Calculated properties

- V_O near the Si4O5N2/Si(001) interface, 0.3 Å into the amorphous Si4O5N2 from interface 1, total charge 0, reaction: Si-Si + NH3 → Si-NH2 + H-Si: HISS (remark: one path at one site in one model; an end point may not be fully relaxed; not checked against measurements) energy of the final state relative to the neutral site alone and NH3 in the gas -1.01 eV
- near-interface regular Ga–O bond, a-HfO2 on a-InGa3Zn2O8, 2.2 Å into the amorphous InGa3Zn2O8 from interface 1, total charge 0, reaction: Ga-O + NH3 → Ga-NH2 + H-O: r²SCAN (remark: one path at one site in one model; the products have a lower arrangement; not checked against measurements) energy of the final state relative to the neutral site alone and NH3 in the gas 1.32 eV
- near-interface regular In–O bond, a-Al2O3 on a-InGaZnO4, 2.0 Å into the amorphous InGaZnO4 from interface 1, total charge 0, reaction: In-O + NH3 → In-NH2 + H-O: HISS (remark: one path at one site in one model; the bonds that change differ from those named; an end point may not be fully relaxed; the path dips below its end; not checked against measurements) energy of the final state relative to the neutral site alone and NH3 in the gas 0.60 eV